First-principles data

DFT (r2SCAN) run on ordered Sn0.25Si0.75 (#115), at 1 GPa finished: a-axis length = 4.016 Å, cell parameter along the c axis = 5.728 Å, density = 3.648 g/cc, ⟨dNN⟩ = 2.428 Å, minimum distance from Sn to its nearest neighbors = 2.552 Å, maximum distance from Sn to its first-shell neighbors = 2.552 Å
hybrid DFT (HSE06) run on ordered In0.75Ga0.25P0.75As0.25 (#6) finished: a-axis length = 5.852 Å, b-axis length = 4.121 Å, cell parameter along the c axis = 8.272 Å, density = 4.845 g/cc, ⟨dNN⟩ = 2.478 Å, conventional unit-cell parameter β = 90.07 °
hybrid DFT (HSE06) run on TaLuSe4 (#13) finished: a-axis length = 6.470 Å, b-axis length = 6.942 Å, cell parameter along the c axis = 6.725 Å, density = 7.592 g/cc, ⟨dNN⟩ = 2.560 Å, conventional unit-cell parameter β = 103.3 °
DFT (r2SCAN) run on Pd5MgAs (#123) finished: a-axis length = 3.971 Å, cell parameter along the c axis = 6.986 Å, density = 9.514 g/cc, ⟨dNN⟩ = 2.581 Å
DFT (r2SCAN) run on In5N2P2As (R3m) finished: a-axis length = 3.933 Å, cell parameter along the c axis = 49.07 Å, density = 5.600 g/cc, ⟨dNN⟩ = 2.340 Å, minimum distance from P to its nearest neighbors = 2.481 Å, maximum distance from P to its first-shell neighbors = 2.547 Å
hybrid DFT (HSE06) run on PbSnBa2O6 (#12), +1% uniaxial strain along [100] finished: a-axis length = 10.37 Å, b-axis length = 5.912 Å, cell parameter along the c axis = 5.964 Å, density = 7.802 g/cc, ⟨dNN⟩ = 2.208 Å, minimum distance from Ba to its nearest neighbors = 2.734 Å
DFT (r2SCAN) run on Rb2AgRhF6 (Fm-3m) finished: a-axis length = 8.677 Å, density = 5.040 g/cc, ⟨dNN⟩ = 2.244 Å, average distance d_avg from Rb to the 12 nearest atoms = 3.073 Å
hybrid DFT (HSE06) run on BiTl2Ag3O6 (#12), +1.6% biaxial strain in the (100) plane finished: a-axis length = 6.018 Å, b-axis length = 10.68 Å, cell parameter along the c axis = 6.775 Å, density = 8.404 g/cc, ⟨dNN⟩ = 2.138 Å, minimum distance from Tl to its nearest neighbors = 2.266 Å